According to r²SCAN+rVV10, orthorhombic Mg₃WN₄ (space group Pmn2₁, orthorhombic) has a magnetic moment of 0.0 μB per atom.
At the HSE level, trigonal CaBe₂(NH₃)₂F₆ (space group P3̄, trigonal) shows a calculated Eg^dir of 8.80 eV.
According to r²SCAN+rVV10, monoclinic In₆AlAs₇ (space group Cm, monoclinic) has a formation energy of -0.4 eV atom⁻¹.
At the r²SCAN level, the (110) face of triclinic AgInGa₁₄O₂₄ (space group P1, triclinic) shows a surface formation energy of 0.6 J m-2.